Calculated properties

compound  symmetry  theory  refractive index n at 43° from [010] (λ = 589 nm)  n (λ = 589 nm, E at 10° to a)  refractive index at 589 nm at 45° to the c axis
C4H10I3NZr  P-1  r2SCAN+rVV10 shifted to the HSE06 gap  2.01  2.11  2.15